Simulation summary

At the transition-state theory on ωB97M-V//r2SCAN+rVV10 level, the reaction C3H9OSi* + H2O → C3H10OSi + OH* at a full inhibitor layer of (dimethylamino)trimethylsilane (bound by SiMe3(NMe2) + H* → SiC3H9* + C2H7N; 3.0 per nm²) on hydroxylated monoclinic ZrO2(-111) with 4.5 bridging OH nm⁻² (1.33 nm² cell, gas at 10 Pa) (remark: r2SCAN+rVV10 missed its lab check on layers' densities and losses) shows a Arrhenius activation energy of desorption of the gaseous product (250 °C) of 0.83 eV and a log10 of the rate constant of desorption of the gaseous product in s⁻¹ (250 °C) of 11.6.

According to transition-state theory on rev-vdW-DF2//r2SCAN+rVV10, the reaction BuSH → SBu* + H* (by S-H scission, opening one of the surface's Si-O bonds; BuSH = butanethiol) on fluorine-functionalized amorphous SiO2 at a coverage of 4.1 F/nm² (1.45 nm² cell, gas at 10 Pa) (remark: this method missed its lab check on sticking probabilities; an unconfirmed saddle; one patch of a glass that a learned potential made; the product can fall back, so it assumes a further step that takes 1 s; the slab has a lower form; with estimated vibrations) has a log10 of the net rate per site in s⁻¹, ignoring competing reactions (150 °C) of -13.3, a log10 of the net rate per site in s⁻¹, ignoring competing reactions (250 °C) of -12.7, a log10 of the net rate per site in s⁻¹, ignoring competing reactions (350 °C) of -12.8 and a log10 of the net rate per site in s⁻¹, ignoring competing reactions (450 °C) of -12.8.

At the r2SCAN+rVV10 level, orthorhombic antipolar HfO2 (space group No. 61, Pbca) containing aluminum on 6.25% of its cation sites and charge-balancing oxygen vacancies on 1.56% of its O sites (clamped to the polar phase's (001) plane at -1% biaxial strain, in its own lowest orientation, one quasi-random Hf30Al2O63 cell) shows a volume per cation site of 32.25 Å³ and a mean in-plane stress (positive if tensile) of -2.4 GPa.

At the r2SCAN+rVV10 level, TaCl5 adsorption on chlorinated rutile-phase TiO2(110) (2.6 Cl_t and 2.6 Cl_br per nm²) (coverage 0.87 per nm², intact) (remark: not checked against measurements; depends on the slab's thickness) shows an adsorption energy (negative if bound) of -1.07 eV.

According to RPBE//rev-vdW-DF2, the reaction Ti(CH3CH(CH3)O)* → Ti* + CH3CH(CH3)O* on Al-terminated γ-TiAl(110) has an activation barrier from the adsorbed reactant of 1.11 eV.

According to r2SCAN+rVV10, a polar o-phase (Pca21) Hf0.5Zr0.5O2 (111) film with 5 layers of metal ions and vacuum on both sides (polar axis c, Hf and Zr in alternate planes, with 1 × (O added as a peroxide) on each face per 45 Å² cell) (remark: not checked against measurements; the k-mesh can miss a band edge) has an ionisation energy (polarization's positive face) of 5.06 eV, an ionisation energy (polarization's negative face) of 6.95 eV, an electron affinity (polarization's positive face) of 3.05 eV, an electron affinity (polarization's negative face) of 4.94 eV and a theoretical band gap (counting any surface states) of 2.02 eV.

At the ωB97M-V//ωB97X-D3(BJ) level, gaseous Ru(O)H⁻ (triplet, anion of: hydridooxoruthenium) (remark: the singlet is spin-contaminated, so the true gap is probably about twice this; a ground state's spin is unsure) shows an electronic energy of the singlet relative to the triplet of 0.18 eV.

According to r2SCAN+rVV10, monoclinic (P21/c) ZrO2 with La on 6.25% of the cation sites and Nb on 6.25% of the cation sites (stress-free, one quasi-random Zr28La2Nb2O64 cell) has a mean Bader charge of La of 2.14 e, a mean Bader charge of Zr of 2.68 e, a mean Bader charge of Nb of 2.87 e and a mean Bader charge of O of -1.33 e.

At the rev-vdW-DF2//r2SCAN+rVV10 level, the etch step (*Si)2GeCl2 → the surface without it + GeCl2(g) (GeCl2 leaving; once the site has reacted with 1 Cl2; Ge in place of the reacting Si atom) on Si(100)-(2×1) surface with every surface dimer terminated by one Cl per atom (1.18 nm² cell) (remark: r2SCAN+rVV10 missed its lab check on desorption; includes the strain of a crowded layer) shows a reaction energy (to the separated products) of 0.36 eV and a desorption energy of the gaseous product of 0.29 eV.

According to RPBE//rev-vdW-DF2, the reaction CF2O* → CF2* + O* on Cu(111) has an activation barrier from the adsorbed reactant of 2.10 eV and an energy of the transition state relative to the gas-phase reactant of 2.20 eV.

At the PBEsol (partly with r2SCAN force constants) + T-matrix and Boltzmann transport level, the O vacancy in beta-Ga2O3 (threefold (two octahedral Ga neighbors) O site, charge +2, no free-carrier scattering, 1e20 defects/cm³, averaged over directions) (remark: the same calculation in r2SCAN missed its lab check on dopants that give free carriers; the defect's scattering is probably a little low; a lower structure may have been missed; this charge state may not be the stable one) shows a lattice thermal conductivity at 200 K of 16.9 W/(m K), a lattice thermal conductivity at 400 K of 9.28 W/(m K) and a lattice thermal conductivity at 600 K of 6.54 W/(m K).

According to rev-vdW-DF2, CH2OH adsorbed on Si-terminated PtSi(011) (axes b < a < c) (remark: this method missed its lab check) has a formation energy (against CH4(g), H2O(g) and H2(g)) of 0.52 eV.